Compound  Case  Method  Mean distance from germanium to the coordinated chlorine atoms [angstrom]  ⟨r(Ge–O_oxo)⟩ [angstrom]  Average Ge–OH bond length [angstrom]  Number of solute–H···OH₂ hydrogen bonds to the outer waters  Number of hydrogen bonds accepted from outer-sphere water molecules
aqueous [GeOCl(OH)]²⁻  trigonal pyramidal, singlet  B3LYP-D4/C-PCM with 12 explicit outer waters  2.695  1.774  1.917  1  7